Ta₂C/3C-SiC(100) interface; r2SCAN with HSE06 band edges (remark: this method failed its lab check); Schottky barrier to the conduction band: 0.51 eV; Schottky barrier to the valence band: 1.71 eV
trigonal La₂O₃(0001) on a cubic Pd(100) substrate; r2SCAN+rVV10 (remark: this method missed its lab check); cross-plane DC dielectric constant of the film: 25.1
I4/mcm Mo2B(001) on I-4 ZnIn2Se4(100); r2SCAN+rVV10 (remark: this method failed a lab check: work of separation); work of separation: 2.25 J/m^2
HfPd₃/6H-SiC(0001) interface; r2SCAN with HSE06 band edges (remark: this method failed its lab check); Schottky barrier to the conduction band: 1.18 eV; Schottky barrier to the valence band: 1.73 eV
HfS₂/WSTe heterobilayer; r2SCAN+rVV10 with HSE06 band edges (remark: unreliable, as it has next to no gap); ΔEc (HfS₂ relative to WSTe): -1.332 eV
O on an interstitial site at the C54-TiSi₂(010)/Si(001) interface, sheet concentration of 1.35×10¹⁴ atoms/cm²; r2SCAN (remark: the contact is strongly strained; an idealized interface; this method failed its lab check); energy of an interstitial in bulk Si relative to the main interface site: 0.70 eV; energy of an interstitial at the interface relative to the main interface site: 0.00 eV; ΔE of the interstitial in bulk C54 TiSi₂, referenced to the main interface site: 1.93 eV
monoclinic Ta₂O₅(100) on a cubic Pt(111) substrate; r2SCAN+rVV10 (remark: this method missed its lab check); out-of-plane high-frequency dielectric constant of the film: 5.12
I-42d ZnGeP2(101) on F-43m BeTe(110); r2SCAN+rVV10; work of separation: 0.67 J/m^2; shortest nearest-neighbor distance across the interface: 2.09 Å; interface dipole (ID): 0.12 eV
Ni-site Pt at the interface of NiSi₀.₅Ge₀.₅(101̄) with Si₀.₅Ge₀.₅(111), sheet concentration of 0.94×10¹⁴ atoms/cm²; r2SCAN (remark: an idealized interface; this method failed its lab check); bulk-to-interface segregation energy ΔE_seg (NiSi₀.₅Ge₀.₅ bulk reference): -0.25 eV; electron barrier change due to interface doping, ΦBn(doped) − ΦBn(clean): -0.01 eV
orthorhombic SrY₂O₄(001)/orthorhombic Cu₂HgSiSe₄(110); r2SCAN+rVV10 with HSE06 band edges; ΔEv (SrY₂O₄ relative to Cu₂HgSiSe₄): -1.60 eV; ΔEc (SrY₂O₄ relative to Cu₂HgSiSe₄): 2.66 eV
crystalline MoVC₂ on a-HfO₂, interfacial oxygen 4.5 nm⁻²; r2SCAN with HSE06 band edges (remark: a learned potential made the glass; doubtful); Schottky barrier to the valence band: 3.718 eV
trigonal BaMg₂P₂(0001) on a hexagonal BaAgSb(0001) substrate; r2SCAN+rVV10; work of separation: 0.43 J/m^2; shortest nearest-neighbor distance across the interface: 2.91 Å; interface dipole (ID): 1.20 eV
ZrSeS/Mo₀.₂₅W₀.₇₅Se₂ heterobilayer; r2SCAN+rVV10; interlayer binding energy: 15.62 meV/Å²; interlayer distance: 3.396 Å; interfacial dipole shift: 0.094 eV
VB2 on α-Ga2O3(0001); r2SCAN with HSE06 band edges (remark: this method failed its lab check); Schottky barrier to the conduction band: 0.18 eV; Schottky barrier to the valence band: 4.44 eV
TiS/AlAs(001) interface; r2SCAN with HSE06 band edges (remark: this method failed its lab check); Schottky barrier to the conduction band: 1.01 eV; Schottky barrier to the valence band: 0.99 eV
GdB₂/InP(100) interface; r2SCAN with HSE06 band edges (remark: this method failed its lab check; 4f levels left out); Schottky barrier to the conduction band: 0.13 eV; Schottky barrier to the valence band: 1.21 eV